According to SevenNet-0 (machine-learned potential), LiFeSnPbO6 (space group R3) (remark: doubtful: the cell and its end members may not have kept one structure) has an energy of mixing from LiFePb2O6 and LiFeSn2O6 in the R3 structure of 8.913 meV/atom.